DFT results

r2SCAN meta-GGA predicts that Pd2MgTb2 [P4/mbm, no. 127] has a d_NN(Pd–Pd) of 2.85 angstrom, a nearest-neighbour bond length d(Tb–Pd) of 2.87 angstrom and a nearest-neighbour bond length d(Mg–Pd) of 3.00 angstrom.
r2SCAN+rVV10 predicts that Na5TlSe4 [P21/m] has a ΔE_f of -1.05 eV/atom.
r2SCAN+rVV10 predicts that ZrCuTlTe2Se [Cmcm, no. 63] has an average Bader volume per Tl atom of 28.2 Å^3, an average Bader volume per Cu atom of 14.4 Å^3, an average Bader volume per Zr atom of 14.5 Å^3, an average Bader volume per Te atom of 36.1 Å^3 and an average Bader volume per Se atom of 27.1 Å^3.
r2SCAN+rVV10 predicts that BiAc3Cs4S8 [R-3m, no. 166] has an average electron effective mass of 0.61 m0.
r2SCAN meta-GGA gives Al8Y3Sr [P3m1, no. 156] a volume per atom of 21.0 A^3/atom.
r2SCAN+U+rVV10 predicts that TlAgMnI4 [I-4] has a ΔE_hull of 73 meV atom⁻¹, a density of 5.43 g/cm³ and an E_form (SOC) of -0.546 eV/atom.
r2SCAN meta-GGA gives Y5Ge3O [P6_3/mcm, no. 193] a G-modulus of 66.0 GPa, a Young's modulus of 159 GPa, a transverse contraction ratio of 0.21, a density of 5.82 g/cm³, a B of 89.7 GPa and a Ranganathan–Ostoja-Starzewski anisotropy index of 0.08.
r2SCAN meta-GGA gives CaRu2SiC [Cmcm] an unscreened plasma energy of the conduction electrons of 3.69 eV, an unscreened plasma energy (minimum over polarisation directions) of 2.98 eV, a lowest-energy plasmon of 17.92 eV, a solar energy absorption of an opaque layer of 45 %, a light transmittance τ_v of a 10 nm layer of 32 % and a spectral extent of optical hyperbolicity of 0.00 eV.
r2SCAN shifted to the HSE06 gap predicts that LiRbGeF6 [P312, no. 149] has a n_o(589 nm) of 1.37 and a c-axis refractive index at 589 nm of 1.38.
HSE06 hybrid DFT predicts that Ag3NaF4 [Pmmn, no. 59] has a calculated minimum vertical gap between the valence and conduction bands of 2.63 eV and a calculated electronic band gap E_g with SOC included of 1.92 eV.
r2SCAN+rVV10 gives C12H8CdI2N4O [P2_1, no. 4] an elastic modulus c44 of 8.4 GPa, an elastic modulus c55 of 0.9 GPa, an elastic modulus c66 of 3.7 GPa, an elastic modulus c15 of 0.4 GPa, an elastic modulus c25 of -0.1 GPa and an elastic modulus c35 of -0.6 GPa.
r2SCAN meta-GGA gives Mg8Ag2Sn [C2/m] a C_abs/V of a small sphere in water (400–700 nm) of 9.6 μm²/μm³ and a C_abs/V of a small sphere in water (700–1350 nm) of 2.3 μm²/μm³.
r2SCAN+rVV10 gives CdBeTe2 [Cm] a valence-band separation E_v1 − E_v2 of 0.20 eV.
r2SCAN meta-GGA gives Rh4Sr3Ge4 [I-43m, no. 217] a G-modulus of 43.8 GPa, a Young's modulus of 115 GPa, a transverse contraction ratio of 0.31, a density of 7.00 g/cm³, a B of 102 GPa and a Ranganathan–Ostoja-Starzewski anisotropy index of 0.08.
r2SCAN meta-GGA gives Nb3NaTe4O16 [P2_1/m, no. 11] a zz component of the Na electric-field-gradient tensor in its principal axis system of -0.91 ×10²¹ V/m², an asymmetry parameter of the electric field gradient at Na of 0.29, an unsigned quadrupole coupling constant (QCC) of Na of 2.28 MHz and a maximum sodium nuclear quadrupole resonance (NQR) frequency of 1.16 MHz.
r2SCAN+rVV10 shifted to the HSE06 gap predicts that Cs2SrSnBr6 [P4/mmm] has a calculated absorption onset energy minus bandgap of 0.02 eV, a direct optical absorption onset E_onset at 10 μm⁻¹ of 2.78 eV, an α at 589 nm (direct transitions only) of 7.9 per μm and an ideal solar conversion efficiency of a 0.5 micron thick PV cell without phonon-assisted absorption of 27.8 %.